First-principles data

According to r2SCAN+rVV10, K4Li3Be3(BF4)F12 [P-43n] has a frequency of the lowest-lying optic mode at the zone centre of -28 1/cm and a highest zone-centre vibrational frequency including the LO shift of 1093 1/cm.